DFT results

W₂Mo₂CH₂(110) surface (Pbam, no. 55) by DFT (r2SCAN) => work function φ 4.33 eV
FeNi5Ge2 (I41/amd), (102) surface by DFT (r2SCAN) => work function φ 4.84 eV
CoFe₇Rh₆(112̄0) surface (R3̄, no. 148) by DFT (r2SCAN) => work function φ 4.39 eV
Mn3B4 (Immm), (112) surface by DFT (r2SCAN) => work function φ 4.81 eV
Cu₂GeS₆Sb₂(101) surface (P4̄2m, no. 111) by r2SCAN+rVV10 => work function φ 5.39 eV
PbSn₂(001) surface (C2/m, no. 12) by DFT (r2SCAN) => work function φ 4.09 eV
FeNi₂(031) surface (Immm, no. 71) by DFT (r2SCAN) => work function φ 4.94 eV
AlCrMoRu₄Zn(312) surface (P4/mmm, no. 123) by DFT-PBEsol => work function φ 4.48 eV
antifluorite dirhodium phosphide(100) surface by DFT-PBEsol => work function φ 4.99 eV
Ni₉Sn(151) surface (Cmmm, no. 65) by DFT (r2SCAN) => work function φ 4.78 eV
iron monosilicide(104̄) surface (P2₁/c, no. 14) by DFT (r2SCAN) => work function φ 4.57 eV
Cr₃Mn₂(110) surface (I4/mmm, no. 139) by r2SCAN+rVV10 => work function φ 4.75 eV
Sc2Mn3Co (Cmcm), (110) surface by DFT (r2SCAN) => work function φ 3.44 eV
Fe3Bi (P63/mmc), (10-10) surface by DFT (r2SCAN) => work function φ 4.21 eV
ScHf2Ni9 (R-3m), (02-21) surface, no spin by DFT-PBEsol => work function φ 4.43 eV
LaPd₅(112̄2) surface (P6/mmm, no. 191) by DFT (r2SCAN) => work function φ 4.15 eV